* MoGeSi in I4mm, No. 107, biaxial ε_∥ = +2%, (001) plane: DFT-PBEsol lattice strain Δd/d_0 of the (001) planes -0.782 %